Computed values

formula & space group & method & Θ$_D$ (elastic) [K] \\
\hline
Zr$_2$PtNiGe$_2$ & R3m & r2SCAN & 364.4 \\
GdOH & R-3m & r2SCAN & 399.2 \\